Calculated properties

| Compound | Symmetry | System | Functional | Remark | Result |
|---|---|---|---|---|---|
| InGa$_5$AlSb$_7$ | Cm, no. 8 | tin on the antimony site (site 4 of 7), 1/21 substitution | MACE-MPA-0 (machine-learned potential) | - | substitution energy 0.42 eV |
| Mg$_2$AuSn | P4/mmm, no. 123 | nickel on the gold site, 1/8 substitution | LDA | doubtful: it includes the strain energy of another functional's geometry | substitution energy 1.12 eV |
| AuSb$_2$S$_2$ | P$\bar{1}$, no. 2 | zinc on the gold site, 1/6 substitution | HSE | doubtful: it includes the strain energy of another functional's geometry | substitution energy 0.17 eV |
| WRuNi$_2$ | P4/mmm, no. 123 | - | HSE | - | cell volume per atom 12.3 Å^3/atom |